Computed values

Calculations on a B_Al-Li_Al pair in aluminum nitride AlN (charge -1, spin 1/2, about C1 symmetry, nucleus: Al with 4 N at 1.87 to 1.95 Å, 1.95 Å from the atom with the most spin) with DD-PBE0 on HSE06 geometries (remark: the isotropic part lacks core polarization) yield a ²⁷Al isotropic hyperfine coupling constant of -26.0 MHz and a ²⁷Al dipolar hyperfine coupling b (A∥ = a_iso + 2b) of 0.82 MHz.

Calculations on a Hf_Al-Hf_Al pair in theta-Al2O3 in #12 (charge +1, spin 1/2, on the Al site with 6 O at a mean 1.93 Å and the Al site with 6 O at a mean 1.93 Å, about Cs symmetry, nucleus: Al with 6 O at 1.83 to 2.05 Å, 3.15 Å from the atom with the most spin) with PBEsol on HSE06 geometries (remark: the isotropic part lacks core polarization) yield a ²⁷Al isotropic hyperfine coupling constant of 9.73 MHz and a ²⁷Al dipolar hyperfine coupling b (A∥ = a_iso + 2b) of 0.47 MHz.